PET-MAD-S 1.6 (machine-learned potential) predicts that BInSb₂ (R3m) has a B0 of 53 GPa. PET-OMAD-S (machine-learned potential) predicts that Ga3PAs2 (I-4m2) (on the lattice of In3PAs2) has a B0 of 20 GPa. r2SCAN gives AsGa₃P₂ (I-4m2) a B0 of 84 GPa. SevenNet-0 (machine-learned potential) gives LiAgF2 (P4/mmm) a B0 of 54 GPa. LDA predicts that rock-salt indium phosphide (Fm-3m) has a B0 of 89 GPa. Experiment gives InP (Fm-3m) a bulk modulus of 130 GPa (6-coordinate, high-pressure phase). PET-MAD-S 1.6 (machine-learned potential) predicts that Hf₃PtS₈ (R-3m) has a B0 of 46 GPa. EAM (force field) gives AgCuPtTa (Pmmm) a B0 of 160 GPa. SevenNet-l3i5+D3(BJ) (machine-learned potential) predicts that CsRbSnF6 (P-3m1) (P-3m1 order with 100% unlike pairs) has a B0 of 24 GPa. PBEsol gives HgSe₂Zn (P3m1) a B0 of 56 GPa. PBEsol gives HfNiSi (F-43m) a B0 of 168 GPa. PBEsol gives AlAs₃GaIn (P3m1) a B0 of 64 GPa. PET-OMat-S (machine-learned potential) gives In5NP3As (Cm) a B0 of 62 GPa. PBEsol predicts that rock-salt lutetium monotelluride (Fm-3m) has a B0 of 75 GPa. r²SCAN+D3(BJ) predicts that In2AsSb (P-4m2) has a B0 of 52 GPa. GFN1-xTB (tight binding) predicts that hcp iridium (P6₃/mmc) has a B0 of 208 GPa. In the lab, Ir (Fm-3m) shows a bulk modulus of 364 GPa. MACE-MPA-0 (machine-learned potential) predicts that ZrN (zirconium nitride) (Fm-3m) (lattice parameters set to TiN values) has a B0 of 677 GPa. In the lab, unstrained ZrN (cubic rocksalt, Fm-3m) shows a bulk modulus of 249 GPa.